ωB97X-D3(BJ) predicts that gaseous Cu(acac)(NCMe)⁻ (doublet, rearranged, anion of: (acetonitrile)(acetylacetonato)copper) has a zero-point energy of 4.265 eV.
r2SCAN+rVV10 gives monoclinic (P21/c) ZrO2 with Sr on 3.12% of the cation sites, compensating vacancies on 1.56% of the O sites and uncompensated vacancies on 3.12% of the O sites (stress-free, one quasi-random Zr31SrO61 cell) (remark: not checked against measurements) a Hill bulk modulus of 149 GPa and a Hill shear modulus of 86 GPa.
collision-limit rate theory on r2SCAN-D4//ωB97X-D3(BJ) predicts that the gas-phase protolysis Zr(OH)2F2 + H2O → Zr(OH)3F + HF (remark: the same calculation in ωB97M-V missed its lab check on rates; no saddle was found, and the real rate may be far lower) has a log10 of an upper bound on the rate constant in cm³ molecule⁻¹ s⁻¹ (100 °C, high-pressure limit) of -17.0, a log10 of an upper bound on the rate constant in cm³ molecule⁻¹ s⁻¹ (200 °C, high-pressure limit) of -15.2, a log10 of an upper bound on the rate constant in cm³ molecule⁻¹ s⁻¹ (300 °C, high-pressure limit) of -14.1 and a log10 of an upper bound on the rate constant in cm³ molecule⁻¹ s⁻¹ (400 °C, high-pressure limit) of -13.3.
HSE06-D3(BJ)//r2SCAN+rVV10 predicts that the reaction O-W(NtBu)2(NMe2)* + O3 → O-W(NtBu)2(NMeCH2-OOOH)* (oxidant's insertion; following O-H* + W(NtBu)2(NMe2)2 → O-W(NtBu)2(NMe2)* + HNMe2; the grafted W is bonded to one O of the surface) on alpha-cristobalite SiO2 (101) surface, single silanol coverage 4.9 /nm² (1.63 nm² simulation cell) (remark: not checked against measurements) has a reaction energy (from the separated reactants to the product) of -2.07 eV and a reaction energy (from the separated reactants to the product, at the best site found) of -2.59 eV.
r2SCAN+rVV10 predicts that one Sr atom on suspended single-layer 1H-MoTe2 with two vertically aligned Te vacancies, one per face (at the first-order saddle point of the penetration path) has a distance from the sheet's mid-plane of 2.04 Å, a Bader charge of Sr of 1.41 e, a Hirshfeld moment of Sr of 0.00 μB, a net spin moment of 0.0 μB, a shortest Sr-Mo distance of 3.26 Å and a shortest Sr-Te distance of 3.33 Å.
rev-vdW-DF2 predicts that an ordered monolayer of the carboxylic acid C11H5F17O2 (R-COOH → RCOO* + H*, R = 1H,1H,2H,2H-perfluorodecyl, H* on a surface anion) on bare (100)-oriented MgO surface (grafting density 3.25 molecules/nm², 2 per simulation cell) (remark: this kind of calculation missed its lab check; such tilts were far too large) has a mean tilt of the tails from the surface normal of 32.5 degrees.
r2SCAN predicts that Ge on Zr's site next to Si on Zr's site in monoclinic ZrO2 (P21/c) (charge -2, C1 symmetry, local vibrational mode: the highest of 3) (remark: the structure may be metastable in r2SCAN) has a share of the mode's kinetic energy (on the defect's Si) of 0.39, a share of the mode's kinetic energy (on an O 1.64 Å from the defect's Si) of 0.26, a share of the mode's kinetic energy (on an O 1.63 Å from the defect's Si) of 0.21 and a share of the mode's kinetic energy (on an O 1.65 Å from the defect's Si) of 0.07.
optB88-vdW//rev-vdW-DF2 gives AlH3(N(CH3)3) adsorbed on Al-terminated RuAl(100) precovered with 13.0 F per nm² (1.07 nm² cell) (remark: the same calculation in rev-vdW-DF2 missed its lab check on clean surfaces; the layer rearranges into a higher form than its reference, and a lower one may exist; an adsorbed state may be short-lived) an adsorption energy (negative if bound) of -2.12 eV and a change in adsorption energy from the clean surface (positive if weaker) of -0.04 eV.
r2SCAN with semicore states predicts that an In atom (bonded to 5 O at 2.05 to 2.28 Å) (the higher in coupling of 2 such) in amorphous-phase In2O3 (quenched structure 5, no defects) (remark: such values missed their lab check, which had only other elements; a learned potential made the glass) has a quadrupole coupling C_Q of ¹¹⁵In of 161 MHz.
RPBE//rev-vdW-DF2 predicts that NH2N(ads) → NHN(ads) + H(ads) on the Pt(111) surface has an activation barrier from the adsorbed reactant of 0.72 eV.
r2SCAN with a full core hole predicts that an O atom (neighbours Ga at 1.81 Å (which has 4 O), Ga at 1.84 Å (4 O), In at 2.25 Å (6 O)) in amorphous In-Ga-O with In:Ga = 1:5 (quenched sample no. 8, free of defects, convolved with a 1 eV broadening function, energies calibrated on the observed peak of ZnO) (remark: not checked against measurements; a learned potential made the glass) has a peak cross-section of the O K-edge absorption (1st of 2 peaks) of 0.90 Mb and a peak cross-section of the O K-edge absorption (2nd of 2 peaks) of 1.17 Mb.
r2SCAN predicts that vacancy-mediated Ti diffusion in cubic RhAl (No. 221) (replacing rhodium, with a rhodium-site vacancy as its partner) (remark: this method missed its lab check; an upper bound) has an activation energy of diffusion at a fixed vacancy concentration of 3.51 eV.